Calculated properties

Q: What does HSE give for a Sb substitutional on Ge in rhombohedral GeTe (remark: further charges may be stable)?
A: The (+1/0) CTL above the VBM is 0.73 eV and the (+1/0) CTL below the CBM is 0.00 eV.

Task: estimate the HSE result for a vacancy on the Ge sublattice in RhGeTe (Pbca).
Answer: (0/-1) CTL above the VBM 0.57 eV, (0/-1) CTL below the CBM 0.09 eV, (-1/-2) CTL above the VBM 0.64 eV and (-1/-2) CTL below the CBM 0.03 eV

Q: What does r2SCAN with HSE06 band edges give for a vacancy on the O sublattice in K3Sm(PO4)2 (P2_1/m) (site 2e at 0.94 0.25 0.9) (remark: further charges may be stable; By its imaginary polar vibration the perfect crystal would distort at 0 K, and these numbers are for the undistorted form; 4f levels left out)?
A: The (+2/+1) CTL above the VBM is 1.83 eV, the (+2/+1) CTL below the CBM is 5.00 eV, the (+1/0) CTL above the VBM is 2.70 eV and the (+1/0) CTL below the CBM is 4.13 eV.

Q: What does DD-RSH-CAM give for H at an interstitial site in BiInSe3 (R3m)?
A: The (+1/0) CTL above the VBM is 1.24 eV and the (+1/0) CTL below the CBM is 0.00 eV.

Q: What does HSE give for a Cl self-interstitial in WO2Cl2 (Pmc2_1)?
A: The (+1/0) CTL above the VBM is 2.24 eV, the (+1/0) CTL below the CBM is 0.96 eV, the (0/-1) CTL above the VBM is 3.10 eV and the (0/-1) CTL below the CBM is 0.09 eV.

Task: estimate the HSE result for antisite Si on the Zn sublattice in petedunnite (CaZnSi2O6) (C2/c) (remark: further charges may be stable).
Answer: (+2/0) CTL above the VBM 5.03 eV and (+2/0) CTL below the CBM 1.14 eV

Task: estimate the r2SCAN+rVV10 with HSE06 band edges result for a La substitutional on Sr in Sr3Te2S (I4/mmm) (site 4e at 0 0 0.34) (remark: further charges may be stable).
Answer: (+1/0) CTL above the VBM 2.48 eV and (+1/0) CTL below the CBM 0.03 eV

Task: estimate the HSE result for a complex of a Cl substitutional on S and a vacancy on the Mo sublattice in molybdenite (MoS2) (P6_3/mmc).
Answer: (0/-1) CTL above the VBM 0.36 eV, (0/-1) CTL below the CBM 1.08 eV, (-1/-2) CTL above the VBM 0.93 eV and (-1/-2) CTL below the CBM 0.51 eV

Q: What does HSE give for a vacancy on the O sublattice in Bi2O3 (P2_1/c) (site 4e at 0.22 0.56 0.57)?
A: The (+2/0) CTL above the VBM is 2.12 eV, the (+2/0) CTL below the CBM is 1.22 eV, the (0/-2) CTL above the VBM is 2.58 eV and the (0/-2) CTL below the CBM is 0.75 eV.

Task: estimate the HSE result for Mg on Al's site in luzonite Ga3AlAs4 (P-43m).
Answer: (0/-1) CTL above the VBM 0.04 eV and (0/-1) CTL below the CBM 1.62 eV

Q: What does HSE give for a N substitutional on S in Janus SnSeS?
A: The (0/-1) CTL above the VBM is 1.00 eV and the (0/-1) CTL below the CBM is 0.62 eV.

Task: estimate the r2SCAN with HSE06 band edges result for an I substitutional on Te in PtSnTe (Pca2_1) (remark: further charges may be stable).
Answer: (+1/0) CTL above the VBM 0.16 eV and (+1/0) CTL below the CBM 0.01 eV